First-principles data

## reaction Ru(acac)2(CO)2* → Ru(acac)(CO)2* + acac* on Ru(10-15) precovered with 1.2 acac per nm², 1.69 nm² cell, acac: acetylacetonate
rev-vdW-DF2 results
remark: this method missed its lab check on clean surfaces' barriers; the clean surface was searched harder than the layer; DFT didn't follow the whole path; it binds differently on the clean surface; the clean surface's value is doubtful
energy of the transition state less that on the clean surface, both relative to the gas: 1.01 eV

## in-plane In diffusion at the Cu(111)/TiN(111) coincidence interface (Ti-terminated TiN), 4:3 heterointerface supercell, azimuthal angle 30°, misfit strain of -2.4% and -2.4% accommodated in TiN
GGA-PBEsol results
remark: the same calculation in r2SCAN missed its lab check; an idealized interface
migration barrier of the pair of substitutional In and a vacancy on Cu sites (along [-101]): 0.78 eV

## first intermediate in the cleavage of the Al–N bond of the AlN cluster model Al(OH)₂(H₂O)-NHAl(OH)₂(H₂O) by HF₂⁻ in water, 3 further explicit waters, etchant at 1 mol/L, a path on which the metal first binds the new group; at this point: with the bond whole and a new group other than water on the metal
B3LYP-D4/C-PCM results
angle between the new bond and the bond to the leaving group: 91 degrees

## the gas-phase ion-pair formation e⁻ + MoCpMe2 → MoMe2⁺ + Cp⁻ + e⁻
CCSD(T)//ωB97X-D3(BJ) results
remark: not checked against measurements; a ground state's spin is unsure
thermochemical threshold energy at 0 K: 9.15 eV

## clean β-Si₃N₄(0001) surface, C atom (in CO; bonded to O, and to N and Si of the surface) of reacted Mo(CO)6 (split into C5MoO5 (on N and Si) and CO (on N and Si)), coverage = 0.67/nm2
r²SCAN+rVV10 results
remark: the surface is metastable, as it has a lower form; other products may be lower
bond length C-O: 1.20 Å
bond length C-N (to the surface): 1.44 Å
bond length C-Si (to the surface): 2.01 Å
height above the adsorbate-free surface's top heavy atom: 0.7 Å

## fluorinated monoclinic HfO2(-111), with 18.3 F per nm², after adding 3.1 HF per nm², one impact of a neutral 25 eV Ar atom, incident along the surface normal, aim point 0.1 Å from the topmost Hf, trajectory 0.82 Å from F (1.7 Å above the top) and 0.10 Å from a top Hf, T = 0 K
RPBE molecular dynamics results
remark: not checked against measurements; one trajectory, not a mean
kinetic energy of the reflected Ar: 5.75 eV
share of its energy that the reflected Ar keeps: 23.0 %

## the gas-phase reaction Co(Me-amd)2 → Co(Me-amd) + Me-amd, Me-amd: N,N'-dimethylacetamidinato
a collision-limit estimate on r²SCAN-D4//PBE0-D3(BJ) results
remark: not checked against measurements; a ground state's spin is unsure
log10 of an upper bound on the high-pressure rate constant in s⁻¹ (200 °C): -22.3
log10 of an upper bound on the high-pressure rate constant in s⁻¹ (300 °C): -14.8
log10 of an upper bound on the high-pressure rate constant in s⁻¹ (400 °C): -9.6

## reactant complex of the gas-phase ligand exchange WH2Cp2 + BCl3 → WHCp2Cl + BHCl2, S = 0
PW6B95-D3(BJ)//ωB97X-D3(BJ) results
remark: not checked against measurements
enthalpy at 298 K relative to the separated reactants: -41.0 kJ/mol

## gas-phase oxidative addition of SiH₂Cl₂ to CoH(PF₃)₃ to form CoH₂(SiHCl₂)(PF₃)₃
ωB97X-D3(BJ) results
Hirshfeld charge on the Co in the product: -0.26 e

## GaSb (No. 216), C on Sb's site at the Sb core of the 90° Shockley partial, Burgers vector 1/6⟨112⟩, line along ⟨110⟩, glide plane (111), core structure: glide set, with the double-period reconstruction, one defect per 17.3 Å of line
r²SCAN results
remark: this method missed its lab check in Si; includes the potential of a charged line, which depends on the cell
binding energy to the dislocation (positive if they attract, charge -1): 0.93 eV

## Si₂N₂O glass, reaction Si-N + H2S → Si-SH + H-N of one molecule with one Si-N bond, attack at Si bearing 1 O and 3 N, one 1.75 Å bond chosen as representative, leaving N attached to 3 Si with its other bonds 87° and 134° from it
r²SCAN+rVV10 results
remark: a learned potential made the glass; the attacked bond doesn't fully break
zero-point correction to the transition-state energy (relative to the free gas and the empty glass): 0.03 eV
zero-point correction to the reaction energy (from the free gas and the empty glass): 0.17 eV

## a Ga dangling bond (backed by three As) near the interface of Al2O3 on In0.5Ga0.5As(110), 1.2 Å into the In0.5Ga0.5As from interface 1, the upper (110) face of In0.5Ga0.5As against Al2O3, total charge 0, reaction: Ga-H → bare Ga + H on a nearby anion
HSE06 + transition-state theory with a kT/h prefactor results
remark: one path at one site in one model; not checked against measurements
log10 of the zero-point-corrected forward rate per second (at 125 °C): -18.1
log10 of the zero-point-corrected forward rate per second (at 400 °C): -5.2
log10 of the zero-point-corrected reverse rate per second (at 125 °C): 3.4
log10 of the zero-point-corrected reverse rate per second (at 400 °C): 7.5

## CH₂CH₂I on CO/Rh(111) at a precoverage of 9.9 CO/nm², slab cell with a surface area of 1.01 nm²
rev-vdW-DF2 results
shortest bond from adsorbate C to surface Rh: 2.19 Å
shortest bond from adsorbate I to surface Rh: 2.70 Å
C-H bond length within the adsorbate: 1.09 Å
C-C bond length within the adsorbate: 1.47 Å
C-I bond length within the adsorbate: 2.26 Å

## interstitial H in amorphous In-Ga oxide (In:Ga = 1:2), 180-atom sample no. 7, Fermi level at the conduction band minimum, against ½H2
HSE results
remark: a learned potential made the glass; the activation energy is too high, to judge by measurements
lowest formation energy plus long-range migration barrier (charge +1): 0.38 eV

## AlN, H–Mg defect pair (Hᵢ–Mg_Al), charge +1, spin 1/2, about Cs symmetry, nucleus: H with 1 N at 1.03 Å, part of the defect, 4.31 Å from the atom with the most spin
PBEsol on HSE06 geometries results
isotropic ¹H hyperfine coupling a: -0.43 MHz
axial ¹H hyperfine coupling b (A∥ = a + 2b): 0.61 MHz
net spin on the atom (in its Voronoi cell): 0.000 electrons

## In-Ga-O in the amorphous phase (In:Ga at. ratio 2:1), O atom (bonded to 2 In and 2 Ga at 1.88 to 2.46 Å), defect-free, melt-quenched sample 7
r²SCAN with semicore states results
remark: such values missed their lab check; a learned potential made the glass
quadrupole coupling C_Q of ¹⁷O: 3.60 MHz

## polar orthorhombic (Pca21) HfO2 with Se on 1.56% of the anion sites, stress-free, Hf32O63Se cell, uniform polarization reversal with the polar and spacer layers swapping roles
r²SCAN results
remark: the same calculation in r2SCAN+rVV10 missed its lab check; real films switch at far lower fields
intrinsic coercive field from the path's steepest slope (forward): 15.5 MV/cm
intrinsic coercive field from the path's steepest slope (backward): 16.6 MV/cm

## amorphous In-Ga-Zn oxide (In:Ga:Zn = 4:2:3), In atom (bonded to 5 O; 4.00 Å from the defect) at an O vacancy (charge +2; the missing O was bonded to 2 In, 1 Ga and 1 Zn; nearest metals In at 2.1 Å, Zn at 2.3 Å, Ga at 2.5 Å, In at 2.7 Å and In at 3.4 Å)
r²SCAN results
remark: such values missed their lab check, which had only other elements; a learned potential made the glass; the sign means little, as η is near 1
quadrupole coupling C_Q of ¹¹⁵In: -151 MHz
field-gradient asymmetry η: 0.90

## Pt (Fm-3m), open step along [11-2] on the (111) surface, unreconstructed, one layer high, from the vicinal (132) surface with terraces 5.5 Å wide
r²SCAN+rVV10 on rescaled PBEsol geometries results
remark: such dipoles came out smaller than the few measured ones
step dipole moment per period (positive if it lowers the work function): 0.259 D

## ZrHfO₄ (No. 7), Y–Al defect pair (Y_Zr–Al_Hf), polar orthorhombic phase, Hf and Zr in alternate (001) planes, charge -1, spin 1/2, about C1 symmetry, nucleus: Al with 6 O at 1.91 to 2.02 Å, part of the defect, 1.93 Å from the atom with the most spin
HSE results
remark: this charge is never the stable one
quadrupole coupling eQVzz/h of ²⁷Al: 3.18 MHz
field-gradient asymmetry η: 0.67
net spin on the atom (in its Voronoi cell): -0.009 electrons
net s spin on the atom (in its PAW sphere): -0.003 electrons
net p spin on the atom (in its PAW sphere): -0.005 electrons
net d spin on the atom (in its PAW sphere): -0.001 electrons

## solution-phase equilibrium C₅H₁₀NO₂S⁻ + [Zn(H₂O)₆]²⁺ ⇌ [Zn(C₅H₁₀NO₂S)(H₂O)₃]⁺ + 3 H₂O (solvent: water), ligand, in any protonation state: L-methioninate
PBE0-D3(BJ)/SMD//B3LYP-D4 with no outer waters results
remark: the same calculation in ωB97M-V/SMD missed its lab check; the method's mean absolute error on like measurements is 10.0 log units
log10 of the binding constant at 25 °C: 16.1

## clean Al(111), ordered monolayer of the phosphonic acid C2H7O3P (R-PO(OH)2 → RPO3H* + ½ H2, R = ethyl), surface density 4.15 molecules per nm², 2 in each cell
BEEF-vdW on rev-vdW-DF2 geometries results
remark: not checked against measurements; a thicker slab binds a little more weakly
reaction energy per molecule (from the uncoated surface and the gas, negative if favourable): -2.30 eV

## Pd atom dissolved interstitially in amorphous Zr₄₁Si₁₁N₄₈, seeded in the largest open-volume sites and relaxed, site-averaged
RPBE on r²SCAN geometries results
remark: the same calculation in r2SCAN missed its lab check; a learned potential made the glass; some hops end in hardly any well; some hops don't start from their lowest state; single hops understate the barrier to diffusion
barrier of the easiest single hop: 1.16 eV
solution energy at the easiest hop's saddle (against bulk Pd): 1.14 eV

## monoclinic ZrO₂, N–Cl defect pair (N_O–Cl_O), charge +3, spin 1/2, on the O site with 3 Zr at a mean 2.09 Å and the O site with 3 Zr at a mean 2.09 Å, about C1 symmetry, nucleus: Cl with 4 Zr at 2.45 to 2.97 Å and 3 O at 2.62 to 2.80 Å, part of the defect, 2.99 Å from the atom with the most spin
PBEsol on HSE06 geometries results
remark: the isotropic part lacks core polarization; in a test radical the isotropic part was over 25% off the all-electron value
isotropic ³⁵Cl hyperfine coupling a: 4.37 MHz
axial ³⁵Cl hyperfine coupling b (A∥ = a + 2b): 1.50 MHz